Ba$_{2}$GdCu$_{5}$S$_{6}$ in C2/m by r²SCAN -> electron effective mass along b 0.41 m_e, electron effective mass along [100] 0.84 m_e, electron effective mass perpendicular to the ab plane 15 m_e
Ag3Rh(PO4)2 in C2/m by r²SCAN -> n(Ag 4d) per atom summed over filled states 9.9, occupied Ag 4d band centre relative to the VBM -2.26 eV, n(Rh 4d) per atom summed over filled states 7.3, occupied Rh 4d band centre relative to the VBM -2.26 eV, n(P 3p) per atom summed over filled states 1.1, occupied P 3p band centre relative to the VBM -6.78 eV